{"formula": "CdZn2MgTe4", "sg": "No. 6", "xc": "AM05+U", "electron effective mass [m_e]": 0.11}